DFT results

With PBE0, we obtain for a silver-for-magnesium substitution (AgMg) in tetragonal Lu2MgS4 [I4_1/amd] (1-in-4 replacement) a calculated largest spacing between adjacent energy levels near the Fermi level of 2.675 eV and a calculated HOMO-LUMO gap of 0.000 eV.

With HSE06@PBE, we obtain for a carbon-for-nitrogen substitution (CN) in AlN (1-in-18 replacement) a calculated largest spacing between adjacent energy levels near the Fermi level of 3.547 eV, a calculated HOMO-LUMO gap of 1.298 eV and a highest spin magnetic moment among all atomic sites of 0.175 μB. As measured, undoped AlN (wurtzite, P63mc) has a band gap of 6.02 eV (298 K).